DFT results

We ran ωB97M-V//ωB97X-D3(BJ) on the gas-phase dissociative ionization e⁻ + Zr(MeCp)2Me(OMe) → Zr(MeCp)Me(OMe)⁺ + MeCp + 2 e⁻ (remark: not checked against measurements) and found that its thermodynamic energy threshold E_thr at 0 K is 9.71 eV.
We ran r²SCAN-D4//ωB97X-D3(BJ) on the dissociative attachment process e + NCl2 → Cl + NCl⁻ in the gas phase (remark: not checked against measurements) and found that its thermodynamic energy threshold E_thr at 0 K is 1.44 eV.
We ran ωB97M-V//ωB97X-D3(BJ) on the gas-phase dissociative ionization e⁻ + WOF4(OMe2) → WOF4 + Me2O⁺ + 2 e⁻ (remark: not checked against measurements) and found that its thermodynamic energy threshold E_thr at 0 K is 10.67 eV.
When the dissociative attachment process e + PtBr2 → Br + PtBr⁻ in the gas phase is calculated with r²SCAN-D4//ωB97X-D3(BJ) (remark: not checked against measurements), the thermodynamic energy threshold E_thr at 0 K is 1.34 eV.
When the gas-phase ion-pair formation e⁻ + GeH2(thf) → GeH2⁻ + THF⁺ + e⁻ (thf: tetrahydrofuran) is calculated with B2GP-PLYP-D3(BJ)//ωB97X-D3(BJ) (remark: not checked against measurements), the thermodynamic energy threshold E_thr at 0 K is 9.11 eV.
We ran ωB97M-V//ωB97X-D3(BJ) on the gas-phase dissociative ionization e⁻ + SiCl4(NHMe2) → SiCl3(NHMe2)⁺ + Cl + 2 e⁻ (remark: not checked against measurements) and found that its thermodynamic energy threshold E_thr at 0 K is 9.18 eV.
When e + MoF5(NH2) → NH2 + MoF5+ + 2e (dissociative ionization, gas phase) is calculated with ωB97M-V//ωB97X-D3(BJ) (remark: not checked against measurements), the thermodynamic energy threshold E_thr at 0 K is 12.24 eV.
We ran ωB97M-V//ωB97X-D3(BJ) on the C2H3⁻ + CH3 channel of dissociative attachment to C3H6 in the gas phase (parent molecule: propene) (remark: not checked against measurements) and found that its thermodynamic energy threshold E_thr at 0 K is 3.63 eV.
When the gas-phase electron-impact dissociative ionization e + SiFCl2 → SiCl2⁺ + F + 2e is calculated with CCSD(T)//ωB97X-D3(BJ) (remark: not checked against measurements), the thermodynamic energy threshold E_thr at 0 K is 14.25 eV.
We ran CCSD(T)//ωB97X-D3(BJ) on the gas-phase ion-pair formation e⁻ + GaH2Ph → GaH2⁺ + Ph⁻ + e⁻ (remark: not checked against measurements) and found that its thermodynamic energy threshold E_thr at 0 K is 9.67 eV.
We ran ωB97M-V//ωB97X-D3(BJ) on the gas-phase ion-pair formation e⁻ + SF4 → SF3⁺ + F⁻ + e⁻ (remark: not checked against measurements) and found that its thermodynamic energy threshold E_thr at 0 K is 8.99 eV.
When the gas-phase ion-pair formation e⁻ + AlH3(NHMe2) → AlH3⁻ + HNMe2⁺ + e⁻ is calculated with PBE0-D3(BJ)//ωB97X-D3(BJ) (remark: not checked against measurements), the thermodynamic energy threshold E_thr at 0 K is 8.92 eV.
We ran CCSD(T)//ωB97X-D3(BJ) on the gas-phase dissociative ionization e⁻ + YH(OMe)2 → Y(OMe)2 + H⁺ + 2 e⁻ (remark: not checked against measurements) and found that its thermodynamic energy threshold E_thr at 0 K is 16.53 eV.
When the gas-phase dissociative ionization e⁻ + SbH2Br → SbHBr⁺ + H + 2 e⁻ is calculated with r²SCAN-D4//ωB97X-D3(BJ) (remark: not checked against measurements), the thermodynamic energy threshold E_thr at 0 K is 11.01 eV.
When the gas-phase dissociative electron attachment e⁻ + Sn(CH2SiMe3)Cl3 → Sn(CH2SiMe3)Cl2⁻ + Cl is calculated with PBE0-D3(BJ)//ωB97X-D3(BJ) (remark: not checked against measurements), the thermodynamic energy threshold E_thr at 0 K is 0.64 eV.
We ran r²SCAN-D4//ωB97X-D3(BJ) on electron-impact ion-pair formation from gas-phase AlCl2(NC4H8) yielding AlCl2⁻ and rearranged NC4H8⁺ (ligand: pyrrolidino) (remark: not checked against measurements) and found that its thermodynamic energy threshold E_thr at 0 K is 6.94 eV.
When the gas-phase ion-pair formation e⁻ + MoMe3 → MoMe2⁺ + CH3⁻ + e⁻ is calculated with r²SCAN-D4//ωB97X-D3(BJ) (remark: not checked against measurements), the thermodynamic energy threshold E_thr at 0 K is 10.04 eV.
We ran ωB97M-V//ωB97X-D3(BJ) on the gas-phase ion-pair formation e⁻ + RuCl2(CO)3 → RuCl2(CO)2⁻ + CO⁺ + e⁻ (remark: not checked against measurements) and found that its thermodynamic energy threshold E_thr at 0 K is 12.21 eV.
We ran r²SCAN-D4//ωB97X-D3(BJ) on the NH2⁻ + Zr DEA channel of gaseous Zr(NH2) (remark: not checked against measurements; a ground state's spin is unsure; an atom's spin-orbit lowering may be too small) and found that its thermodynamic energy threshold E_thr at 0 K is 3.41 eV.
We ran B2GP-PLYP-D3(BJ)//ωB97X-D3(BJ) on the gas-phase dissociative electron attachment e⁻ + SiH(NMe2)3 → Si(NMe2)3 + H⁻ (remark: not checked against measurements) and found that its thermodynamic energy threshold E_thr at 0 K is 3.41 eV.
We ran r²SCAN-D4//ωB97X-D3(BJ) on the gas-phase electron-impact dissociative ionization e + AsH2 → AsH⁺ + H + 2e (remark: not checked against measurements) and found that its thermodynamic energy threshold E_thr at 0 K is 12.73 eV.
We ran PBE0-D3(BJ)//ωB97X-D3(BJ) on the gas-phase dissociative ionization e⁻ + TiCl3(NHMe) → TiCl3⁺ + NHMe + 2 e⁻ (remark: not checked against measurements) and found that its thermodynamic energy threshold E_thr at 0 K is 12.11 eV.
We ran ωB97M-V//ωB97X-D3(BJ) on the gas-phase dissociative ionization e⁻ + MoCl4(OMe) → MoCl4⁺ + OCH3 + 2 e⁻ (remark: not checked against measurements) and found that its thermodynamic energy threshold E_thr at 0 K is 11.08 eV.
We ran PBE0-D3(BJ)//ωB97X-D3(BJ) on ion-pair production in the gas phase (e + CH2FCH=CH2 → CH2FCCH2⁺ + H⁻ + e) (parent molecule: 3-fluoropropene) (remark: not checked against measurements) and found that its thermodynamic energy threshold E_thr at 0 K is 11.96 eV.